Simulation summary

crystal & space group & case & functional & remark & result \\
\hline
Ag2CuZn3 & Cmmm & (010) surface, 19.0 Å film & HSE06 & - & density of states within about 0.2 eV of the Fermi energy 0.225 states/eV per atom \\
monoclinic Hf$_2$S$_5$Se$_3$Sn$_2$ & Pm & $\mathrm{V_{Se}}^{0}$ center (site 3 of 3), 24-atom cell, from the pure elements & r2SCAN & doubtful: it includes the strain energy of another functional's geometry & formation energy 3.95 eV \\